When Cu2SnSe2Br2 in #166 is calculated with r²SCAN, the bulk modulus is 26 GPa. We ran r2SCAN+U on K2FeV2O7 in #113 and found that its largest atomic moment is 3.33 μB, its magnetisation is 0.00 T and its lead of parallel spins over the best other order is -2 meV per magnetic atom. We ran r²SCAN on Gd2Ni2O7 in Fd-3m (remark: the magnetic order is undecided) and found that its magnetic moment is 0.00 μB per atom. When K2Sn2O3 in #12 is calculated with HSE06, with r2SCAN's spin-orbit correction, the computed band gap in the photodiode is 1.73 eV. We ran r2SCAN+rVV10 on LiAlSe2 in #115 and found that its volume is 22.6 Å³ per atom. We ran r²SCAN on Mg10N in #12 and found that its shear modulus is 24 GPa and its Young's modulus is 61 GPa. When TiCo4Be3 in P4/mmm is calculated with PBEsol, the shear modulus is 119 GPa and the Young's modulus is 300 GPa. When InGa2Sb3 in Cc is calculated with r2SCAN+rVV10, the shear modulus is 30 GPa and the Young's modulus is 75 GPa. We ran PBEsol on Zr3Zn in #221 and found that its formation energy is -0.16 eV per atom. When InAlTe2ICl in #156 is calculated with HSE06, the computed least direct gap is 2.15 eV and the computed band gap with spin-orbit coupling is 1.79 eV. When Cs2Ag2Cu2TaVTe8 in #4 (temperature: 300) is calculated with Boltzmann equation in r2SCAN+rVV10, the mean lattice thermal conductivity in r2SCAN with dispersion forces at 300 K is 0.36 W/(m K), the lattice thermal conductivity in its worst direction at 300 K by the Boltzmann equation in r2SCAN is 0.25 W/(m K), the ratio of the best direction's lattice thermal conductivity to the worst's at 300 K by the Boltzmann equation in r2SCAN is 2.26, the mean width of the phonons, as a share of their frequency, at 300 K by the Boltzmann equation in r2SCAN is 2.86 % and the share of the lattice thermal conductivity that is tunnelling between modes at 300 K by the Boltzmann equation in r2SCAN is 24.13 %. We ran r2SCAN with the coupling to phonons on Y2ScAlN in #123 (spin-orbit: if heavy) and found that its Sommerfeld coefficient γ in r2SCAN, with any correction for spin-orbit coupling is 7.39 mJ/(mol K²). We ran G0W0 with spin-orbit coupling on CdGeS in #31 and found that its computed band gap is 1.13 eV. We ran r2SCAN with the coupling to phonons on LiInGa2 in #123 (spin-orbit: if heavy) and found that its Sommerfeld coefficient γ in r2SCAN, with any correction for spin-orbit coupling is 5.73 mJ/(mol K²). We ran r²SCAN on HfSi2 in #70 and found that its bulk modulus is 141 GPa. We ran r2SCAN+U on ZnFeO2 in #43 and found that its formation energy is -1.52 eV per atom. We ran r²SCAN on Y2Fe15Ga2 in R-3m and found that its formation energy is -0.02 eV per atom. We ran r2SCAN+U on Cs12Cu5V6O24 in #12 and found that its formation energy is -2.06 eV per atom. We ran Boltzmann equation in r2SCAN, with Pd's mass set to 58.7 on pyrite-type PdF2 (temperature: 300, mass of: Pd, mass: 58.7) (remark: without scattering by spins) and found that its lattice thermal conductivity along b at 300 K by the Boltzmann equation in r2SCAN, with one element's mass changed is 10.52 W/(m K) and its lattice thermal conductivity along c at 300 K by the Boltzmann equation in r2SCAN, with one element's mass changed is 10.52 W/(m K). We ran r2SCANh on YMg3Al5C6 in Cm and found that its volume is 12.2 Å³ per atom. When BeGaNS in R3m is calculated with HSE06 with spin-orbit coupling where it matters, over all directions, the electron effective mass is 0.37 electron masses. We ran r²SCAN on the (111) surface of HfZrCu in Fmmm and found that its surface energy is 1.82 J/m². We ran r²SCAN on Rh7As5Se11 in R3 and found that its bulk modulus is 116 GPa. When Hf2Ti2Nb7Co in P4/mmm is calculated with r²SCAN, the computed band gap is 0.00 eV. When Cu2Mn3S4 in Cc is calculated with HSE06, the computed band gap is 2.29 eV. When AlC2P in #122 is calculated with r²SCAN, the formation energy is -0.14 eV per atom. When Ca2PtInGaAs3 in #156 is calculated with PBEsol, the phonon-limited resistivity at 300 K along the best direction is 127.54 μΩ cm, the ratio of the highest to the lowest resistivity by direction is 7.56, the phonon-limited resistivity at 77 K by Ziman's formula is 40.84 μΩ cm, the rise of the phonon-limited resistivity with temperature at 300 K is 0.341 % per K, the Drude lifetime of the electrons at 300 K is 4.1 fs and the plasma energy in PBEsol is 2.59 eV. We ran phonons at Γ and the response to a field (r2SCAN+rVV10) on MgCd3Se4 in #215 and found that its static permittivity, as AMSET was given it is 8.8 and its polar phonon's effective energy is 26 meV. When Ti2CN in #123 is calculated with r²SCAN, the resistivity at 300 K of a square wire 8 nm wide in r2SCAN, with any correction for spin-orbit coupling is 19.4 μΩ cm, the Drude lifetime of the electrons at 300 K in r2SCAN, with any correction for spin-orbit coupling is 9.0 fs, the phonon-limited resistivity at 77 K by Ziman's formula in r2SCAN, with any correction for spin-orbit coupling is 0.89 μΩ cm, the plasma energy in r2SCAN, with any correction for spin-orbit coupling is 5.95 eV, the rise of the phonon-limited resistivity with temperature at 300 K in r2SCAN, with any correction for spin-orbit coupling is 0.480 % per K and the ratio of the highest to the lowest resistivity by direction in r2SCAN, with any correction for spin-orbit coupling is 1.20. We ran HSE06 on Na2AuSb in #63 and found that its computed band gap is 0.66 eV. When the (112) face of LiGaGeO4 in #91 is calculated with r²SCAN, the ionization energy is 6.99 eV. We ran r2SCAN+rVV10 on CuFe2P2N5 in #36 and found that its largest atomic moment is 3.04 μB, its magnetisation is 0.00 T and its lead of parallel spins over the best other order is -142 meV per magnetic atom.